Simulation summary

HSE06 on r2SCAN geometries gives an O atom (bonded to 1 Ga and 2 Zn; 2.51 Å from the defect) at an O vacancy holding two H (charge 0; as two H on metals; the missing O was bonded to 2 Ga and 1 Zn; nearest metals Ga at 1.8 Å, Ga at 1.9 Å, Zn at 2.5 Å, Ga at 2.6 Å and Zn at 3.2 Å) in amorphous In-Ga-Zn oxide (In:Ga:Zn = 1:3:6) (remark: such values missed their lab check; a learned potential made the glass) a ¹⁷O quadrupole coupling C_Q (eQV_zz/h) of 4.33 MHz.

r²SCAN gives gallium-site boron complexed with gallium-site manganese in wurtzite gallium(III) nitride (charge 0, C1 symmetry, local vibrational mode: the 8th highest of 9, in a phonon gap) a mode kinetic energy fraction on N at 1.62 Å from the defect's B of 0.28, a fractional contribution of the defect's boron atom to the kinetic energy of the mode of 0.16, a mode kinetic energy fraction on N at 1.68 Å from the defect's B of 0.09, a normalised kinetic energy distribution (KED) weight of the N atom contributing more to the mode out of 2 nearby of 0.09, a mode kinetic energy fraction on N at 1.66 Å from the defect's B of 0.06 and a modal KE fraction (nearby N, lower value of 2) of 0.06.

rev-vdW-DF2 gives an adlayer of CuCp on Al/Cu-terminated θ-CuAl2(101) (1.41 nm² cell) an electron work function at a surface coverage of 4.3 nm⁻² of 4.60 eV and an average QTAIM (Bader) charge per adsorbate at 4.3 nm⁻² of -1.03 e.

B2GP-PLYP-D3(BJ)//ωB97X-D3(BJ) gives the Mg(NiPr2) + H⁺ + 2e⁻ channel in the electron ionization of gas-phase MgH(NiPr2) (remark: not checked against measurements) a 0 K thermochemical threshold energy of 16.51 eV.

transition-state theory on rev-vdW-DF2 on r2SCAN+rVV10 geometries predicts that one O atom on free-standing graphene with a six-atom hole (one ring) whose 6 rim atoms each carry one F (remark: not checked against measurements; only between two bound sites, not for getting free; rough, by a factor of ten or more; no tunnelling) has a log_10[k(25 °C)/s⁻¹] for crossing the sheet-penetration barrier from the site where it lands of -2.8 and a log_10[k(400 °C)/s⁻¹] for crossing the sheet-penetration barrier from the site where it lands of 6.0.

PBEsol on HSE06 geometries gives Hf on In's site next to Mg on In's site in bixbyite In2O3 in Ia-3 (charge +1, spin 1/2, on the In site with 6 O at a mean 2.18 Å and the In site with 6 O at a mean 2.19 Å, about C1 symmetry, nucleus: Hf with 6 O at 2.04 to 2.18 Å, part of the defect, 4.98 Å from the atom with the most spin) (remark: the isotropic part lacks core polarization) an isotropic hyperfine coupling constant of ¹⁷⁷Hf of 0.06 MHz and an axial part (A∥ − A_iso)/2 of the ¹⁷⁷Hf hyperfine tensor of 0.06 MHz.

HSE gives aluminum-site beryllium complexed with aluminum-site magnesium in wurtzite aluminium nitride (charge -1, spin 1/2, about Cs symmetry, nucleus: N with 1 Be at 1.85 Å and 3 Al at 1.87 to 1.88 Å, 2.77 Å from the atom with the most spin) a ¹⁴N Fermi contact hyperfine constant of 13.1 MHz, a ¹⁴N anisotropic hyperfine constant b (A∥ = a + 2b) of 6.54 MHz, a CQ(¹⁴N) of 1.05 MHz, an asymmetry parameter η of 0.06, an integrated spin magnetization in the atom's Voronoi volume of 0.124 electrons and a Ns↑ − Ns↓ in the atom's PAW sphere of 0.006 electrons.

r2SCAN on HSE06 geometries gives boron-site carbon complexed with a boron vacancy defect in c-boron nitride (charge +1, spin 3/2, about Cs symmetry, nucleus: B with 4 N at 1.52 to 1.59 Å, 4.08 Å from the atom with the most spin, mean of 2 alike) (remark: in a test radical the isotropic part was over 25% off the all-electron value) an isotropic component of the boron-11 hyperfine interaction of -7.57 MHz and a dipolar hyperfine coupling T of ¹¹B (A∥ = a_iso + 2T) of 1.01 MHz.

r2SCAN+rVV10 predicts that calcium and tungsten co-doped tetragonal-phase ZrO2 (P42/nmc), at 3.12% and 3.12% of cation sites, respectively (stress-free, one quasi-random Zr30CaWO64 cell) has an ECN of Ca of 7.7, an average length of bonds to Ca of 2.344 Å, an ECN of Zr of 6.6, an average length of bonds to Zr of 2.152 Å, an ECN of W of 4.1 and an average length of bonds to W of 1.825 Å.

RPBE//rev-vdW-DF2 predicts that the reaction HCOOH* → HCO* + OH* on Ir(111) precovered with 7.8 Cl per nm² (1.03 nm² cell) (remark: the layer rearranges into a higher form than its reference, and a lower one may exist; the search may have missed a lower arrangement of the layer; it binds differently on the clean surface) has a coverage-induced shift of the transition-state energy from its clean-surface value, both relative to the gas phase of 1.60 eV.

GGA-PBEsol gives the band of the skeletal bend at CH bonded to two C (mixed with the C-C stretch of CH bonded to two C; skeletal bend at C bonded to two C and Si; the 2nd highest in wavenumber of 4 such; one mode per cell) at the reacting site after the step O-H* + SiPh(OMe)3 → O-SiPh(OMe)2* + MeOH on OH-terminated α-Al2O3(0001) with 15.3 bridging OH nm⁻² (1.4 nm² cell) (remark: such values missed their lab check in r2SCAN+rVV10; the product may have lower forms) a harmonic normal-mode frequency of 990 1/cm.

r²SCAN predicts that an O atom (bonded to 4 Zn; 3.72 Å from the defect) at an O vacancy with one H 3.9 Å away (charge -1; as H on metal; the missing O was bonded to 1 Ga and 3 Zn; the metals nearest to the vacant site are Zn at 1.5 Å, Zn at 1.6 Å, Zn at 1.8 Å, Zn at 2.0 Å and Zn at 3.3 Å) in amorphous Ga-Zn-O with Ga:Zn = 1:2 (remark: such values missed their lab check; a learned potential made the glass; metals trap two of the electrons, and in HSE06 such forms are almost never as stable as charge +1) has a ¹⁷O quadrupole coupling C_Q (eQV_zz/h) of -2.42 MHz and an electric field gradient asymmetry parameter of 0.57.

r²SCAN predicts that (100) cleavage of barium tin oxide (BaSnO3) in Pm-3m (cubic perovskite structure, cut between atomic planes 2.07 Å apart, with Ba and O outermost on one side and Sn and O on the other) (remark: on a k-mesh that may miss the band edges) has a calculated Eg with the two halves rigidly pulled apart by 0.15 Å of 1.37 eV, a calculated Eg with the two halves rigidly pulled apart by 0.3 Å of 1.20 eV, a calculated Eg with the two halves rigidly pulled apart by 0.41 Å of 1.07 eV, a calculated Eg with the two halves rigidly pulled apart by 0.45 Å of 1.01 eV, a calculated Eg with the two halves rigidly pulled apart by 0.6 Å of 0.80 eV and a calculated Eg with the two halves rigidly pulled apart by 0.8 Å of 0.52 eV.

r²SCAN predicts that an O atom (neighbours In at 2.06 Å (which has 3 O), In at 2.19 Å (6 O), In at 2.20 Å (6 O); 1.71 Å from the defect) at an O vacancy with two H 4.1 and 4.2 Å away (charge 0; as two H on metals; the missing O was bonded to 4 In; the metals nearest to the vacant site are In at 2.3 Å, In at 2.6 Å, In at 2.6 Å, In at 2.8 Å and Zn at 3.0 Å) in amorphous In-Zn-O with In:Zn = 1:2 (remark: such values missed their lab check; a learned potential made the glass) has a ¹⁷O quadrupole coupling C_Q (eQV_zz/h) of 4.46 MHz and an electric field gradient asymmetry parameter of 0.69.

r²SCAN predicts that an O atom (bonded to 3 In and 1 Zn; 3.13 Å from the defect) at interstitial H (charge -1; as H on metal; nearest metals Zn at 1.7 Å, In at 1.9 Å, Zn at 2.9 Å, Zn at 3.3 Å and Zn at 3.4 Å) in amorphous In-Zn-O with In:Zn = 1:1 (remark: such values missed their lab check; a learned potential made the glass; usually not the lowest form at this charge; includes a lasting rearrangement of the glass) has a ¹⁷O quadrupole coupling C_Q (eQV_zz/h) of -1.43 MHz and an electric field gradient asymmetry parameter of 0.81.

r2SCAN-D4/SMD//B3LYP-D4 predicts that Si-Ge bond oxidation in an aqueous medium with H2O2 as the oxidizing agent (SiGe represented by a Si(OH)3-Ge(GeH3)3 cluster) (3 further explicit waters, etchant at 1 mol/L, multistep oxidation) (remark: this method missed its lab check) has a relative Gibbs energy of the pre-reactive complex (25 °C, separated reactants as zero) of 6.6 kJ/mol, a relative Gibbs energy of the intermediate adduct (25 °C, separated reactants taken as zero) of 56.2 kJ/mol, a ΔG(TS2) vs. separated reactants (Ge–O forming, Si–Ge and O–O breaking, H transfer, 25 °C) of 48.5 kJ/mol and a ΔG(separated reactants → product complex) at 25 °C of -443.0 kJ/mol.

LAK on r2SCAN geometries gives an O atom (bonded to 2 In and 1 Ga; 2.79 Å from the defect) at interstitial H (charge -1; as H on metal; nearest metals In at 1.9 Å, In at 2.0 Å, Ga at 2.7 Å, In at 3.1 Å and Zn at 3.2 Å) in amorphous indium gallium zinc oxide with an atomic ratio of In:Ga:Zn = 2:3:1 (remark: such values missed their lab check; a learned potential made the glass; usually not the lowest form at this charge; includes a lasting rearrangement of the glass) a ¹⁷O quadrupole coupling C_Q (eQV_zz/h) of 4.92 MHz.

r²SCAN predicts that Sr on Hf's site next to Sr on Hf's site in HfZrO4 in Pc (polar orthorhombic phase, Hf and Zr in alternate (001) planes, charge -2, atom: O with 1 O at 1.50 Å, 1 Zr at 2.11 Å, 2 Sr at 2.34 to 2.47 Å and 1 Hf at 2.81 Å, 2.3 Å from the defect) has a net Bader charge on O in the ground state of -0.72 e and a shift in the QTAIM atomic charge of O from its value in the defect-free crystal of 0.60 e.

PBE0-D3(BJ)//ωB97X-D3(BJ) gives the reactant complex of the gas-phase abstraction Mo((CH3)3CN)2(N(CH3)2)2 + CH3 → Mo((CH3)3CN)2(CH3NCH2)(N(CH3)2) + CH4 (doublet) (remark: not checked against measurements) a ΔH(298 K) relative to separated reactants of -10.0 kJ/mol.

LC-ωPBE-D3(BJ)/SMD//B3LYP-D4 predicts that the aqueous oxidation of the Ge-Ge bond of Ge(GeH3)3-GeH3 (a cluster model of germanium) by H2O2 with F⁻ (3 further explicit waters, etchant at 1 mol/L, its parts already together, one-step oxidation) (remark: this method missed its lab check; ωB97M-V's barriers for Ge and SiGe are far above those from measured etch rates) has a Gibbs free energy barrier at 25 °C (largest rise from the reactants or any preceding minimum) of 186.0 kJ/mol and a log10 of the Eyring rate constant per bond (s⁻¹) at 25 °C and 1 M preassociated etchant of -19.8.

ωB97M-V/SMD//B3LYP-D4 gives the acid hydrolysis of the Si–Br bond in Si(SiH3)3–Br (a cluster model of halogen-etched silicon) by H3O⁺ in aqueous solution (4 further explicit waters, etchant at 1 mol/L, associative path) (remark: this method missed its lab check; probably too high, as the hydronium must stay beside the bond) an electronic energy change on forming the reactant complex from the isolated reactants of -29.6 kJ/mol, an electronic energy change on forming the intermediate adduct from the isolated reactants of -30.7 kJ/mol, a relative electronic energy of transition state 2 (Si-Br scission and H transfer, separated reactants as zero) of -19.4 kJ/mol and an E_elec(PC) rel. to isolated reactants of -18.7 kJ/mol.

r2SCAN with half a core hole predicts that an O atom (neighbours In at 2.10 Å (which has 5 O), In at 2.17 Å (5 O), In at 2.26 Å (6 O), In at 2.35 Å (6 O); 2.31 Å from the defect) at an O vacancy (charge +2; the missing O was bonded to 2 In and 2 Ga; nearest metals In at 2.3 Å, Ga at 2.5 Å, In at 2.6 Å, Ga at 3.0 Å and Ga at 3.3 Å) in reduced-density amorphous InGaZnO4 (ρ = 5.53 g cm⁻³) (1 eV broadening, energy scale calibrated to ZnO's measured peak) (remark: such values missed their lab check; a learned potential made the glass) has an O K-edge onset energy (σ = 0.25 Mb) of 531.58 eV, a centroid energy of the O K-edge absorption spectrum between 528 and 548 eV of 537.95 eV, a position of the 1st of 2 absorption peaks at the O K edge of 533.5 eV and an O K-edge NEXAFS peak energy (2nd peak out of 2) of 538.1 eV.

PW6B95-D3(BJ)//ωB97X-D3(BJ) gives the product-side complex in the gas-phase protolytic ligand exchange RhF5I + HI → RhF4I2 + HF (doublet) (remark: not checked against measurements; spin-contaminated; a ground state's spin is unsure) a ΔH(298 K) relative to separated reactants of -224.8 kJ/mol.

RPBE//r2SCAN+rVV10 gives initially bare Au(100), after adsorbing 11.9 Cl per nm² (1.34 nm² cell) (remark: a rebuilt layer, which a real surface needn't reach; r2SCAN+rVV10 missed its lab check on level shifts) an electronic work function of 6.56 eV and a shift in work function (ΔΦ) caused by the surface modification of 1.71 eV.